| formula | case | functional | remark | bond dissociation energy at 0 K [eV] |
|---|---|---|---|---|
| dissociation of GaHI into GaI and H in the gas phase | - | B2GP-PLYP-D3(BJ)//ωB97X-D3(BJ) | not checked against measurements | 0.98 |
| the gas-phase dissociation CF3COMe → CH3C(O)CF2 + F | parent molecule: 1,1,1-trifluoroacetone | B2GP-PLYP-D3(BJ)//ωB97X-D3(BJ) | not checked against measurements | 4.91 |
| dissociation of CHCl₂I into CCl₂I and H in the gas phase | - | PBE0-D3(BJ)//ωB97X-D3(BJ) | not checked against measurements | 3.71 |
| gas-phase dissociation GeH2(NMe2)2 → GeH2(NMe2) + NMe2 | - | ωB97M-V//ωB97X-D3(BJ) | not checked against measurements | 2.96 |
| TaCl₂(OH) → TaCl₂ + OH (gas phase) | - | PBE0-D3(BJ)//ωB97X-D3(BJ) | not checked against measurements; a ground state's spin is unsure | 5.25 |
| gas-phase dissociation AsHMe2 → AsMe2 + H | - | r2SCAN-D4//ωB97X-D3(BJ) | not checked against measurements | 2.97 |
| gas-phase dissociation GaHMe2 → GaHMe + CH3 | - | PBE0-D3(BJ)//ωB97X-D3(BJ) | not checked against measurements | 3.13 |
| gas-phase dissociation GaMe(O2CH) → GaMe + O2CH | - | r2SCAN-D4//ωB97X-D3(BJ) | not checked against measurements | 3.13 |